{"formula": "SrNdGaO₄", "sg": "Cmcm, No. 63", "xc": "rev-vdW-DF2", "volume [Å³/atom]": 13.1}
{"formula": "CsPr₅Ru₉Ir₃Si₁₀Sb₂", "sg": "Pmm2, No. 25", "xc": "r2SCAN", "flatness of the equilibrium shape": 5.8, "share of the equilibrium shape on its main form of face [%]": 75, "formation energy of a 5 nm particle [eV per atom]": -0.707}
{"formula": "ordered Cd₀.₅Zn₀.₅Te", "sg": "R3m, No. 160", "xc": "r2SCAN+rVV10", "bulk modulus [GPa]": 46}
{"formula": "Zr₉In₄C₆", "sg": "P6₃/mmc, No. 194", "xc": "r2SCAN", "density [g/cm³]": 6.87, "energy above competing phases [meV/atom]": 5, "cohesive energy [eV/atom]": 6.46, "states at Fermi level [per eV per atom]": 0.26}
{"formula": "ThZr₂", "sg": "P6/mmm, No. 191", "case": "(101̄1)-oriented surface", "xc": "r2SCAN", "surface energy [J/m2]": 1.50}
{"formula": "MgReN₂", "sg": "P6₃/mmc, No. 194", "case": "(202̄1)-oriented surface", "xc": "r2SCAN", "surface energy [J/m2]": 0.71}
{"formula": "Ni2ZrAl", "sg": "Fm-3m", "case": "(111) surface, no spin", "xc": "r2SCAN", "surface energy [J/m2]": 2.09}
{"formula": "Cs₂NaGdHF₅", "sg": "Amm2, No. 38", "case": "(100)-oriented surface", "xc": "r2SCAN", "surface energy [J/m2]": 0.35}